DFT results

Formula & Space group & System & Functional & Remark & Result \\
\hline
Y2OsPt3Si4 & P-4m2, #115 & - & DFT (r2SCAN) & - & volume per atom 16.9 A^3/atom \\
V2Sn3SSe9 & P3m1, #156 & - & r²SCAN+rVV10 & - & volume per atom 23.8 A^3/atom \\
Bi4Te2S & R-3m & - & PET-OMat-S+D3(BJ) (machine-learned potential) & - & Hill shear modulus 17.88 GPa; E_VRH 48.07 GPa; elastic stiffness constant C11 79.83 GPa; elastic stiffness constant C12 39.94 GPa; elastic stiffness constant C13 42.58 GPa; elastic stiffness constant C33 58.28 GPa \\
VFeNi2 & P4/mmm, #123 & biaxially strained by +1% in the (001) plane, cell otherwise fixed & DFT-PBEsol & doubtful & net magnetic moment μ 0.22 μB/atom \\